Computed values

compound, system, functional, remark, C_Q(⁷¹Ga) [MHz]
a-InGaZnO4 (cooling rate 270 K/ps), "Ga atom (bonded to 4 O; 3.24 Å from the defect) at interstitial H (charge -1; as a hydroxyl; nearest metals In at 2.7 Å, In at 2.8 Å, Ga at 3.2 Å, In at 3.5 Å and Zn at 3.5 Å)", HSE06 on r2SCAN geometries, "such values missed their lab check; a learned potential made the glass; it may ionize in a larger cell; metals trap two of the electrons, and in HSE06 such forms are almost never as stable as charge +1", 8.4